Simulation summary

DFT (r2SCAN) gives SrMgZn2F8(010) surface in Cmmm (d_slab = 7.0 Å) a CBM depth below vacuum of 2.76 eV.
vdW-DF3-opt1 predicts that the (100) surface of Ca2CdAsBi in Cmc21 (8.9 Å film) has a CBM depth below vacuum of 3.73 eV.
DFT-LDA predicts that Ga2Al3As3Sb2(100) surface in Imm2 (d_slab = 4.1 Å) has a CBM depth below vacuum of 4.03 eV.
optB86b-vdW gives a two-dimensional (2D) nanosheet of ZrPtSSe3 in Pm (layer count 3) (remark: doubtful) a CBM depth below vacuum of 4.87 eV.
DFT (r2SCAN) gives the (010) surface of TbSeO3Cl in Pnma (3.5 Å film) a CBM depth below vacuum of 4.29 eV.
HISS gives RbTlS(11-20) surface in P3m1 (d_slab = 6.4 Å) a CBM depth below vacuum of 2.11 eV.
hybrid DFT (HSE06) gives orthorhombic calcium metagermanate perovskite(001) surface (d_slab = 10.5 Å) a CBM depth below vacuum of 4.01 eV.
r2SCAN+D4+SOC gives a two-dimensional (2D) nanosheet of In3GaTe2Se2 in Pm (layer count 2) (remark: doubtful) a CBM depth below vacuum of 4.42 eV.
rVV10 predicts that a sheet of ZrSn2S2Se4 in Cm (2 layers) (remark: doubtful) has a CBM depth below vacuum of 5.98 eV.
hybrid DFT (HSE06) predicts that Ba2Ag2AsSb(11-20) surface in P-6m2 (d_slab = 9.4 Å) has a CBM depth below vacuum of 2.70 eV.
HISS+SOC predicts that the (010) surface of Cd2HgO3 in Imm2 (21.7 Å film) has a CBM depth below vacuum of 5.65 eV.
HISS gives ScGa2AlO6(001) surface in C2/c (d_slab = 5.2 Å) a CBM depth below vacuum of 3.45 eV.
SG4 predicts that CdZn2S2Te(11-20) surface in P3m1 (d_slab = 4.1 Å) has a CBM depth below vacuum of 3.29 eV.
r2SCAN+D3(BJ)-ATM predicts that Ruddlesden-Popper Ba2ZrO4(100) surface in I4/mmm (d_slab = 4.2 Å) has a CBM depth below vacuum of 0.72 eV.
r2SCAN+SOC predicts that Ga2AlP2Sb(100) surface in Imm2 (d_slab = 8.0 Å) has a CBM depth below vacuum of 4.05 eV.
DFT (PBEsol) gives InGaAl3Sb5(010) surface in Imm2 (d_slab = 8.8 Å) a CBM depth below vacuum of 4.11 eV.
hybrid DFT (HSE06) predicts that CdHg2S3(100) surface in Imm2 (d_slab = 6.2 Å) has a CBM depth below vacuum of 4.20 eV.
DFT (r2SCAN) gives matlockite-type BaFCl(100) surface (d_slab = 10.9 Å) a CBM depth below vacuum of 0.66 eV.
r2SCAN+SOC predicts that IrInO4(001) surface in P21/c (d_slab = 7.8 Å) has a CBM depth below vacuum of 5.78 eV.
hybrid DFT (HSE06) gives the (11-20) surface of La2CoRhO6 in R-3 (8.4 Å film) (remark: doubtful) a CBM depth below vacuum of 4.42 eV.
DFT (r2SCAN) predicts that LaYAsSb(11-20) surface in R3m (d_slab = 4.3 Å) has a CBM depth below vacuum of 3.16 eV.
r2SCAN+D4 predicts that Ga3AlP3Sb(11-20) surface in R3m (d_slab = 4.0 Å) has a CBM depth below vacuum of 3.62 eV.
optPBE-vdW predicts that a two-dimensional (2D) nanosheet of silicon monotelluride (SiTe) in Cmc21 (layer count 2) has a CBM depth below vacuum of 4.32 eV.
hybrid DFT (HSE06) gives a two-dimensional (2D) nanosheet of LiH2N a CBM depth below vacuum of 1.12 eV.